Calculated properties

CsGeBr₂Cl [No. 8], (0 1 0) surface, 16.0 Å film by PBE+D3(BJ) => conduction band minimum below the vacuum level 3.7 eV
TiO₂(B), (1 0 0) surface, 11.5 Å film by HSE06 => conduction band minimum below the vacuum level 4.1 eV; vs measured: TiO2 (rutile, P42/mnm): electron affinity = 4 eV (single crystal, derived from Au barrier height, assuming effective mass 9 m0, Au Schottky barrier)
r-BN [R3m], sheet, 1 layer by r2SCAN+rVV10 => conduction band minimum below the vacuum level 0.9 eV; vs measured: BN (cubic, F-43m): electron affinity = -0.3 eV
In₂AlAs₂Sb [No. 44], (0 1 0) surface, 4.3 Å film by r2SCAN => conduction band minimum below the vacuum level 3.6 eV
ordered CdS₀.₄Se₀.₂Te₀.₄ [No. 160], (112̄0) surface, 8.7 Å film by PBEsol => conduction band minimum below the vacuum level 4.2 eV
ordered Sc₀.₅In₀.₅N [No. 166], (112̄0) surface, 6.5 Å film by PBEsol => conduction band minimum below the vacuum level 4.0 eV
Bi2Te2S [R-3m], sheet, 1 layer by PBEsol+D3(BJ) => conduction band minimum below the vacuum level 4.5 eV
MgTe, film with its surfaces parallel to the (101̄0) planes, about 7 Å thick, with Se for the outermost Te by PBE+D3(BJ) => conduction band minimum below the vacuum level 4.2 eV